| formula | system | theory | remark | ε(-1/-2) − E$_{VBM}$, Si$_{0.75}$Ge$_{0.25}$ [eV] |
|---|---|---|---|---|
| a Si vacancy near the interface of SiO2 on Si0.75Ge0.25(001) strained to Si | 0.9 Å into the Si0.75Ge0.25 from interface 1 | HSE06 | one site in one model; one charge is only metastable; the defect moves or rebonds away from this site; includes a wider rearrangement of the stack; its rebonding leaves an atom further out short of a bond; this method missed its lab check | 1.06 |